PBE+D3(BJ) predicts that a sheet of rhombohedral SbI3 (R-3) (1 layer) has a reciprocal of the direction-averaged inverse hole effective mass of 1.267 m_e.
LDA gives B substituting for C in Si2CGe (P-4m2) (1 in 8) a near-Fermi-level density of states (DOS, window half-width ≈ 0.4 eV) of 0.209 states/eV per atom.
PET-OMat-S (machine-learned potential) predicts that sulfur substituting for germanium in wurtzite Si0.5Ge0.5 (P63mc, #186) (1 in 18) has a ΔE_sub of 1.12 eV.
LDA gives the (11-20) face of ordered NaCl0.5Br0.5 (R-3m, #166) (15.9 Å film) an ionisation energy of 6.22 eV.
PBE predicts that boron substituting for gallium (site 2 of 2) in GaAl2N3 (P3m1, #156) (1 in 8) has a ΔE_sub of 0.32 eV.
PBEsol predicts that InAlSe3 (R3c) has an a-axis lattice constant of 6.648 Å, a lattice parameter c of 17.77 Å, a density ρ of 5.547 g cm⁻³, an average nearest-neighbor distance ⟨dNN⟩ of 2.561 Å and a mean interatomic distance between indium and its 6 nearest neighbouring atoms of 2.739 Å.
PBEsol predicts that fluorine substituting for oxygen in Tl2CO (P3m1, #156) (1 in 9) has an a-axis lattice constant of 3.800 Å, a lattice parameter c of 5.898 Å, a ⟨dNN⟩ (dopant site, 4-fold coordination) of 2.507 Å and a relative variation of the volume per atom of 1.367 %.
PBE+D3(BJ) gives the (11-20) face of ordered MgS0.6Se0.4 (R3m, #160) (4.1 Å film) a computed Eg of 3.09 eV.
MACE-MPA-0 (machine-learned potential) gives ordered Mg0.5Cd0.5SO4 (Amm2, #38) a G_VRH of 29.38 GPa, an E_Hill of 75.95 GPa, a maximum zone-centre phonon frequency ω_max of the modelled cell of 1132 cm-1, a Voigt-Reuss-Hill Poisson ratio ν_VRH of 0.292, a polycrystalline longitudinal sound velocity of 5.241 km/s and a vt (polycrystal) of 2.839 km/s.
PBE gives the (010) face of TiVWN3 (Amm2, #38) (5.7 Å film) an average nearest-neighbor distance ⟨dNN⟩ of 2.023 Å, a film thickness t from the outermost nuclear positions of 4.320 Å and a smallest interatomic separation of 1.935 Å.
PET-MAD-S 1.6+D3(BJ) (machine-learned potential) predicts that Zn3Si2GeN6 (P31m, #157) has a wavenumber of the lowest-lying optical phonon at the Brillouin zone centre (negative if imaginary) of 151.2 cm-1.
LDA gives a free-standing 2D crystal of ordered BiSbSe1.5Te1.5 (Cm, #8) (1 layer) (remark: doubtful) an ionisation energy of 5.64 eV.